{"formula": "Sr2MnO3F", "sg": "P4/nmm", "xc": "r²SCAN+rVV10", "net magnetization [Bohr magnetons per atom]": 0.00}
{"formula": "NbCoGe", "sg": "P4/nmm", "xc": "r2SCAN", "incompressibility [GPa]": 209}
{"formula": "LiCuNbBr7", "sg": "C2", "xc": "r²SCAN+rVV10", "density [g/cm^3]": 4.44, "energy above the convex hull of competing phases [meV atom⁻¹]": 25, "atomization energy per atom [eV per atom]": 3.29}
{"formula": "YUN3", "sg": "Pnma", "xc": "PBE", "density [g/cm^3]": 8.63, "energy above the convex hull of competing phases [meV atom⁻¹]": 32, "atomization energy per atom [eV per atom]": 6.70}